DFT results

At the r2SCAN meta-GGA level, NaLaScNbO6 [No. 12] shows an E_f of -3.31 eV/atom.